First-principles data

aqueous [Cu(C6H12NO4)(H2O)2]⁺, distorted octahedral, doublet, ligand bound by 2 alcohol OH, 1 amine N and 1 carboxyl O, protonated at coordinated alcohol O ×2; ligand, in any protonation state: bicinate
functional: ωB97M-V/SMD//B3LYP-D4 with no outer waters
Wiberg bond order of the Cu–O(carboxyl) bond: 0.25
Cu-N(amine) bond order (Wiberg): 0.24
Wiberg bond order from copper to the ligand's alcohol OH: 0.06
smallest WBI between Cu and a coordinated water molecule: 0.15
highest WBI among the Cu–H2O bonds: 0.16